formula; symmetry; case; functional; remark; direct multiphonon-emission cross section for valence-band hole capture at 300 K, q = +1 [cm²]
InGaZnO₄; P2/m; substitutional iridium on the gallium site, cation-ordered cell, M = 0 μB at charge +2, M = 1 μB at charge +1; r²SCAN + one-dimensional multiphonon theory with HSE06 coupling; "a lower electronic state was found; such values missed their lab check badly, and real capture can be far faster"; 2.6e-19